51R-SiC by r²SCAN -> strongest infrared line 801 cm-1, strongest infrared line's intensity 1613 km/mol, total infrared intensity 2592 km/mol, highest polar longitudinal frequency 978 cm-1; vs lab value: SiC (cubic, F-43m): zone-centre LO phonon = 972 cm⁻¹
SnGaBa2P (P21/m), calculated at 300 K by r2SCAN+rVV10 -> lattice thermal conductivity within one 100 nm grain (a) 0.90 W/(m K), lattice thermal conductivity within one 100 nm grain (b) 2.9 W/(m K), lattice thermal conductivity within one 100 nm grain (c) 1.1 W/(m K)
Sr2Ti6O13 (C2/m) by r2SCAN+U -> rms displacement at 298 K (O, a) 0.089 Å, rms displacement at 298 K (O, b) 0.090 Å, rms displacement at 298 K (O, c) 0.086 Å
RuZnO4 (P2/c), calculated at 600 K by r²SCAN -> frequency below which heat is carried in 100 nm grains (50%) 89 cm-1, frequency below which heat is carried in 100 nm grains (90%) 299 cm-1
Ba2SrHf2O7 (I4/mmm), electrons by HSE06 + spin-orbit coupling -> Seebeck coefficient at 300 K (doping 1e+18 per cm³) -566 μV/K, Seebeck coefficient at 300 K (doping 1e+19 per cm³) -372 μV/K, Seebeck coefficient at 300 K (doping 1e+20 per cm³) -201 μV/K, Seebeck coefficient at 300 K (doping 1e+21 per cm³) -47 μV/K
Sn2GeF8 (C2/m) by r2SCAN+rVV10 -> energy above hull 24 meV/atom, cohesive energy 4.20 eV/atom, density 4.47 g/cm³, formation energy with spin-orbit coupling -2.553 eV/atom
MgAs2F12 (P-1) by r2SCAN+rVV10 -> formation energy -2.63 eV per atom
half-Heusler SnPtTi (F-43m), calculated at 300 K by r²SCAN -> median free path (heat carriers) 140 nm, median speed (heat carriers) 2.4 km/s, median lifetime (heat carriers) 48 ps